strontium aluminum tantalate (space group P4/mmm, No. 123), +1% biaxial strain in the (001) plane by r²SCAN => (001) out-of-plane strain -0.685 %
Ba2O6SnTi (space group P4/mmm, No. 123), +1.5% biaxial strain in the (001) plane by PBE => (001) out-of-plane strain -1.000 %